First-principles data

1. Pa₂HfSiN₂ [#119]: r2SCAN volume 15.7 Å³/atom
2. mercury thorium telluride (HgTh₆Te₅) [#123]: r²SCAN+rVV10 volume 28.3 Å³/atom
3. yttrium bismuth hafnium oxide (YBiHf₂O₈) [#1]: r2SCAN volume 12.6 Å³/atom
4. indium tin telluride (InSnTe₂) [#123]: r2SCAN volume 31.3 Å³/atom
5. indium tin oxide (In₃Sn₄O₁₂) [#146]: r2SCAN volume 12.3 Å³/atom
6. Zn₅Si₂O₈(O₂) [#138]: r2SCAN volume 12.2 Å³/atom
7. LuB3 [Pbam]: r2SCAN volume 11.2 Å³/atom
8. sodium iron aluminum oxide (Na₂FeAlO₄) [#7]: r²SCAN+U volume 13.0 Å³/atom